Simulation summary

## Lu2Si2O7 (C2/m)
r2SCAN results
density: 6.24 g cm⁻³
energy relative to competing phases: -20 meV atom⁻¹
cohesive energy of the solid: 6.93 eV atom⁻¹
expt.: density = 6.23 g/cm³ (thortveitite type, monoclinic)

## N₂O₇Zr (No. 163)
r2SCAN+rVV10 results
density: 3.24 g cm⁻³
energy relative to competing phases: 206 meV atom⁻¹
cohesive energy of the solid: 4.66 eV atom⁻¹